Calculated properties

| crystal | space group | functional | result |
|---|---|---|---|
| La4Sb3N2 | C2/m, no. 12 | r²SCAN+rVV10 | electric field gradient V_zz at N -1.41 ×10²¹ V/m²; EFG asymmetry parameter η at the N site 0.73; absolute value of eQV_zz/h at the nitrogen nucleus 0.699 MHz; highest N NQR frequency 0.651 MHz |
| Au2ZnGa2 | P-3m1 | DFT-r2SCAN | electric field gradient V_zz at Zn 6.18 ×10²¹ V/m²; EFG asymmetry parameter η at the Zn site 0.00; absolute value of eQV_zz/h at the zinc nucleus 18.2 MHz; highest Zn NQR frequency 5.47 MHz; electric field gradient V_zz at Ga -4.54 ×10²¹ V/m²; EFG asymmetry parameter η at the Ga site 0.00 |